At the hybrid DFT (HSE06) level, HfCrAg (P4/nmm, tetragonal) shows an E_f of 0.40 eV/atom. According to DFT-PBEsol, LiInRuH6 (P312, trigonal) has an E_f of -0.13 eV/atom. According to DFT (r2SCAN), Ti3Mo2Zn (Cmmm, orthorhombic) has an E_f of -0.17 eV/atom. At the hybrid DFT (HSE06) level, Hf3VO8 (Immm, orthorhombic) shows an E_f of -3.30 eV/atom. According to DFT-PBEsol, BaCu2Ga2 (I4/mmm, tetragonal) has an E_f of -0.21 eV/atom. In experiments on RhF3 (R-3c), the formation enthalpy is -143.6 kcal/mol, or -1.557 eV/atom (298 K). According to DFT-PBEsol, rhodium trifluoride (RhF3) (R-3c, rhombohedral) has an E_f of -1.53 eV/atom. According to DFT (r2SCAN), Pd3Cu2Ge (Cmmm) has an E_f of -0.28 eV/atom. At the SevenNet-l3i5 (machine-learned potential) level, NaSrCO3F (P-6m2) shows an E_f of -2.35 eV/atom. According to DFT (r2SCAN), BaAg2SnS4 (I222) has an E_f of -0.95 eV/atom. According to DFT (r2SCAN), Ca8Zn3Ag (P422) has an E_f of -0.17 eV/atom. At the hybrid DFT (HSE06) level, Cd2HgSeTeS (C2) shows an E_f of -0.55 eV/atom. According to r²SCAN+SOC, AuMg4 (I4/mmm, tetragonal) (remark: doubtful: it includes the strain energy of another functional's geometry) has an E_f of -0.26 eV/atom.